Simulation summary

HSE06 run on Hg4SSe2Te [P2/m, #10] finished: volume per atom = 24.0 Å³/atom
HSE06 run on TlAlPAs [Cc] finished: volume per atom = 24.8 Å³/atom
r2SCAN+SOC run on PdCuSbO [P4/nmm, #129] finished: volume per atom = 18.2 Å³/atom
BEEF-vdW run on MoZn2 [R-3m, #166] finished: volume per atom = 15.4 Å³/atom